DFT results

* F₂Li₅O₄P (Amm2): r²SCAN average electron effective mass 0.71 m_e
* FeGaSe₈V₃ (R3m): r²SCAN elastic shear modulus 33.2 GPa, E-modulus 83.7 GPa, ν 0.26, D_calc 5.61 g/cm³, modulus of hydrostatic compression 58.2 GPa, universal elastic anisotropy (AU) 0.62